Task: estimate the DFT (r2SCAN) result for Sm5Zn4In (P4/mmm).
Answer: density 7.63 g/cc, signed distance to the hull of all other phases (positive above) 4 meV per atom and electronic density of states at the Fermi level N(E_F) 0.83 per eV per atom

Task: estimate the DFT (r2SCAN) result for Mn3Co4Ge6 (No. 35).
Answer: density 8.05 g/cc, signed distance to the hull of all other phases (positive above) 116 meV per atom, cohesive energy of the solid 4.06 eV per atom and electronic density of states at the Fermi level N(E_F) 0.28 per eV per atom

Q: What does r2SCAN+D4 give for α-germanium selenide (No. 62)?
A: The density is 5.25 g/cc.
Measurements on GeSe (Pnma) find a density of 5.6 g/cm³ (orthorhombic, 298 K).

Task: estimate the r2SCAN+D4 result for Bi4GeTe7 (P-3m1).
Answer: density 7.37 g/cc and signed distance to the hull of all other phases (positive above) 15 meV per atom
Experimentally, it has a density of 7.61 g/cm³ (hexagonal).

Q: What does DFT (r2SCAN) give for Bi10Te3 (No. 166)?
A: The density is 8.64 g/cc and the cohesive energy of the solid is 2.37 eV per atom.

Task: estimate the DFT (r2SCAN) result for Y3Mg (No. 194).
Answer: density 3.95 g/cc, signed distance to the hull of all other phases (positive above) 57 meV per atom, cohesive energy of the solid 3.52 eV per atom and electronic density of states at the Fermi level N(E_F) 1.04 per eV per atom

Q: What does r2SCAN+rVV10 give for Rb2TiTe2Se (Cmc21)?
A: The density is 4.09 g/cc, the signed distance to the hull of all other phases (positive above) is 54 meV per atom and the cohesive energy of the solid is 3.56 eV per atom.

Q: What does DFT (r2SCAN) give for Cu3GaO6 (No. 12)?
A: The density is 5.34 g/cc and the cohesive energy of the solid is 3.97 eV per atom.

Task: estimate the DFT (r2SCAN) result for BaCuF4 (No. 140).
Answer: density 4.69 g/cc, signed distance to the hull of all other phases (positive above) 20 meV per atom and cohesive energy of the solid 4.59 eV per atom

Task: estimate the r2SCAN+rVV10 result for β-silicon triboride.
Answer: density 2.47 g/cc, signed distance to the hull of all other phases (positive above) -43 meV per atom and cohesive energy of the solid 5.97 eV per atom
In the lab, it shows a density of 2.52 g/cm³ (orthorhombic).

Q: What does DFT (r2SCAN) give for Li2GeO3 (Cmc21)?
A: The density is 3.53 g/cc, the signed distance to the hull of all other phases (positive above) is 5 meV per atom and the cohesive energy of the solid is 4.72 eV per atom.
Experimentally, it has a density of 3.5 g/cm³ (single crystal, 293 K, ultrasonic velocity).

Q: What does r2SCAN+rVV10 give for Nd5CSe4 (I4/m)?
A: The density is 6.94 g/cc, the signed distance to the hull of all other phases (positive above) is 24 meV per atom and the electronic density of states at the Fermi level N(E_F) is 0.43 per eV per atom.

Q: What does DFT (r2SCAN) give for Zr7SnO16 (No. 1)?
A: The density is 6.13 g/cc, the signed distance to the hull of all other phases (positive above) is 36 meV per atom and the cohesive energy of the solid is 7.16 eV per atom.

Task: estimate the DFT (r2SCAN) result for Er3GeN2 (No. 194).
Answer: density 9.91 g/cc, signed distance to the hull of all other phases (positive above) 93 meV per atom and electronic density of states at the Fermi level N(E_F) 0.16 per eV per atom

Task: estimate the DFT (r2SCAN) result for Mo2Be3B2 (No. 12).
Answer: density 6.11 g/cc, signed distance to the hull of all other phases (positive above) 7 meV per atom, cohesive energy of the solid 5.35 eV per atom and electronic density of states at the Fermi level N(E_F) 0.25 per eV per atom

Q: What does r2SCAN+rVV10 give for BaMg2O3 (Immm)?
A: The density is 4.94 g/cc, the signed distance to the hull of all other phases (positive above) is 45 meV per atom and the cohesive energy of the solid is 5.32 eV per atom.

Task: estimate the DFT (r2SCAN) result for Zr3GeN (No. 63).
Answer: density 7.09 g/cc, signed distance to the hull of all other phases (positive above) -38 meV per atom, cohesive energy of the solid 6.45 eV per atom and electronic density of states at the Fermi level N(E_F) 0.44 per eV per atom

Task: estimate the r2SCAN+rVV10 result for Cu2Te3 (C2/m).
Answer: density 7.36 g/cc, signed distance to the hull of all other phases (positive above) 54 meV per atom, cohesive energy of the solid 3.13 eV per atom and electronic density of states at the Fermi level N(E_F) 0.38 per eV per atom

Q: What does DFT (r2SCAN) give for Bi3(Se2O5)(SeO3)3F (P21)?
A: The density is 5.59 g/cc, the signed distance to the hull of all other phases (positive above) is -5 meV per atom and the cohesive energy of the solid is 3.72 eV per atom.

Task: estimate the DFT (r2SCAN) result for eta-W4Ni2C.
Answer: density 16.17 g/cc, signed distance to the hull of all other phases (positive above) 2 meV per atom, cohesive energy of the solid 7.05 eV per atom and electronic density of states at the Fermi level N(E_F) 0.52 per eV per atom

Task: estimate the DFT (r2SCAN) result for Ta5Ni (C2/m).
Answer: density 15.82 g/cc, signed distance to the hull of all other phases (positive above) 108 meV per atom, cohesive energy of the solid 7.43 eV per atom and electronic density of states at the Fermi level N(E_F) 0.80 per eV per atom

Task: estimate the vdW-DF3-opt2 result for BiInSe3 (No. 160).
Answer: density 6.89 g/cc and signed distance to the hull of all other phases (positive above) -2 meV per atom

Task: estimate the r2SCAN+rVV10 result for Ce4OsIr (No. 15).
Answer: density 10.61 g/cc, signed distance to the hull of all other phases (positive above) 26 meV per atom, cohesive energy of the solid 5.94 eV per atom and electronic density of states at the Fermi level N(E_F) 1.88 per eV per atom

Task: estimate the r2SCAN+rVV10 result for BaAg2GeS4 (No. 121).
Answer: density 4.95 g/cc, signed distance to the hull of all other phases (positive above) -31 meV per atom and cohesive energy of the solid 4.05 eV per atom
When BaAg2GeS4 (I-42m) is measured, the density is 4.93 g/cm³ (tetragonal, calculated from X-ray cell).

Q: What does DFT (r2SCAN) give for SnSi31O64 (No. 5)?
A: The density is 2.40 g/cc, the signed distance to the hull of all other phases (positive above) is 24 meV per atom and the cohesive energy of the solid is 6.40 eV per atom.

Q: What does DFT (r2SCAN) give for Hf4Al3 (P6/mmm)?
A: The density is 9.90 g/cc, the signed distance to the hull of all other phases (positive above) is -44 meV per atom, the cohesive energy of the solid is 5.62 eV per atom and the electronic density of states at the Fermi level N(E_F) is 0.33 per eV per atom.
Experiment gives it a density of 9.844 g/cm³ (X-ray).

Task: estimate the r2SCAN+U result for trirutile iron tellurate.
Answer: density 5.72 g/cc and signed distance to the hull of all other phases (positive above) -97 meV per atom

Task: estimate the DFT (r2SCAN) result for BaAl11 (No. 141).
Answer: density 3.18 g/cc, signed distance to the hull of all other phases (positive above) 47 meV per atom, cohesive energy of the solid 3.53 eV per atom and electronic density of states at the Fermi level N(E_F) 0.44 per eV per atom

Task: estimate the r2SCAN+rVV10 result for CaY2Te3 (No. 164).
Answer: density 5.56 g/cc, signed distance to the hull of all other phases (positive above) 19 meV per atom, cohesive energy of the solid 4.73 eV per atom and electronic density of states at the Fermi level N(E_F) 0.36 per eV per atom

Q: What does r2SCAN0 give for Dy2MgTiO6 (No. 14)?
A: The density is 7.41 g/cc and the signed distance to the hull of all other phases (positive above) is -7 meV per atom.

Task: estimate the DFT (r2SCAN) result for MnCo4Ge6 (P-3m1) (no spin).
Answer: density 8.64 g/cc, cohesive energy of the solid 3.96 eV per atom and electronic density of states at the Fermi level N(E_F) 0.713 per eV per atom

Task: estimate the DFT (PBEsol) result for TiV2 (No. 139).
Answer: density 5.85 g/cc, signed distance to the hull of all other phases (positive above) 42 meV per atom and electronic density of states at the Fermi level N(E_F) 1.48 per eV per atom